Calculated properties

Ca2 In1 N1 [Cmcm] was studied in DFT-PBEsol (remark: doubtful: differences from other cells or methods may come from unequal k-meshes, smearings or other settings), where its K_0 equals 49 GPa. Within DFT-PBE, K2O [P-3] is found to have a hole conductivity effective mass (directional harmonic mean) of 3.452 m0, a VRH shear modulus G of 10.01 GPa, a Hill-averaged Young's modulus of 26.08 GPa, an elastic stiffness coefficient c11 of 47.38 GPa, an elastic stiffness coefficient c12 of 22.80 GPa and an elastic stiffness coefficient c13 of 12.10 GPa. Within LDA (VWN), a N-on-C substitution (N_C) in C3 Ge1 Si4 [P-43m] (x_N = 16.7%) is found to have a mean density of states in a window of roughly ±0.4 eV centred on E_F of 0.076 states/eV per atom. The neutral C vacancy (V_C) (site 1 of 4) in C4 Si3 Ta1 [P3m1] (supercell size: 32 atoms) was studied in AM05, where its mean density of states in a window of roughly ±0.4 eV centred on E_F equals 0.206 states/eV per atom. Within PET-OMAD-S (machine-learned potential), SnPbSeS [I-4m2] (remark: doubtful: the cell and its end members may not have kept one structure) is found to have an excess enthalpy over a mechanical mixture of P4/mmm SnPbSe2 and P4/mmm SnPbS2 of 6.456 meV/atom. Within DFT-PBEsol, zirconium carbide [I4/mmm] (remark: doubtful) is found to have a c-axis Drude plasma frequency of 3.160 eV. A sheet of Hf1 Pt2 S6 [P-31m] (1-layer-thick film) was studied in SCAN, where its hole conductivity effective mass (directional harmonic mean) equals 2.256 m0. Within DFT-PBEsol, nickel monophosphide(010) surface [Pbca] (10.3 Å thin film) is found to have a surface energy of 1.1 J/m^2.